Calculated properties

compound & space group & system & method & remark & result & experiment \\
\hline
orthorhombic-I zirconium oxide & Pbca, #61 & +1.6% equibiaxial strain in (001), other strain components zero & TPSS & - & theoretical VBM–CBM gap 3.71 eV & unstrained ZrO2 (monoclinic, P21/c): band gap 5.83 eV (direct) \\
AlIn4AsSb4 & R3m, #160 & - & GGA-PBEsol & - & formation enthalpy -0.08 eV atom⁻¹ & - \\
Sn8AuPdLa4 & Cm, #8 & - & HSE & doubtful: it includes the strain energy of another functional's geometry & formation enthalpy -0.80 eV atom⁻¹ & - \\
Pt3SeS5 & R3, #146 & - & rMGGAC & - & theoretical VBM–CBM gap 0.86 eV & - \\